| Formula | Space group | System | Functional | Remark | Result |
|---|---|---|---|---|---|
| CdAl4As2P2S | #6 | -1.5% biaxial strain parallel to (001) | PBEsol | - | volume 21.7 Å³ per atom |
| silicon(IV) fluoride (SiF4) | #15 | - | HSE06+BSE | - | binding energy of the lowest direct exciton 3.300 eV; energy of the lowest bright exciton 8.074 eV; refractive index at 589 nm with excitons 1.358 |
| Ta5CoSi2 | #115 | - | r²SCAN | - | volume 15.6 Å³ per atom |
| TiAl5TaRe2 | #8 | - | PET-OMat-S (machine-learned potential) | - | lowest optical phonon at the zone centre (negative if imaginary) 77.03 cm⁻¹ |
| Tl5CuO2Te | P4/mmm | - | r²SCAN | - | density of states within about 0.2 eV of the Fermi level 0.303 states/eV per atom |
| Y2Cu4As5 | #139 | +1.6% [110] uniaxial strain, lateral dimensions fixed | r²SCAN | - | mean distance to the nearest neighbour 2.610 Å; shortest distance from As to its first shell of neighbours 2.443 Å; longest distance from As to its first shell of neighbours 3.044 Å |
| plutonium(III) oxysulfide (Pu2O2S) | #164 | +1.6% strain applied along the [0001] axis | PBEsol | - | mean transverse strain -0.426 % |
| C5FeO5 | #15 | at 3 GPa | TASK | doubtful | hole mass (harmonic mean over directions) 6.756 m_e |
| MgZnO2 | P3m1 | +1.5% uniaxial strain along [11-20] | PET-OMAD-S (machine-learned potential) | - | volume 11.9 Å³ per atom |
| Na2CO3 | P63/mmc | -0.5% biaxial strain in the (0001) plane | LDA | - | energy relative to the unstrained cell 0.272 meV/atom; mean in-plane stress, positive in tension -0.766 GPa |
| NbSeS | #164 | P-3m1-type order, 38% pairs of dissimilar atoms | MS0 | doubtful: it includes the strain energy of another functional's geometry | energy relative to the P-3m1 order with 25% unlike pairs -0.957 meV/atom |
| C14H12N2O4 | #2 | at 1.5 GPa | r2SCAN+D3(BJ) | doubtful: two programs disagree under rVV10 | mean electron effective mass 2.49 electron masses |
| Ta2NbW5 | #65 | - | r2SCAN+SOC | - | formation energy -0.08 eV per atom |
| PtPdGeSi | P4mm | - | PBEsol | - | elastic Debye temperature 318.6 K |
| RhNi3Cu3Al | #160 | - | LDA | - | density of states within about 0.2 eV of the Fermi level 0.808 states/eV per atom |
| Cu2HfTe3 | #12 | -3.6% [100] uniaxial strain, lateral dimensions fixed | r²SCAN | - | calculated band gap 0.26 eV |